{"compound": "excess Cu atom in non-crystalline As₂Se₃", "system": "charge -1, mean over cells' lowest sites", "method": "r²SCAN", "remark": "a learned potential made the glass; the guest binds to a flaw of the glass in some cells", "Bader charge of Cu [e]": 0.40, "net spin moment [μ_B]": 0}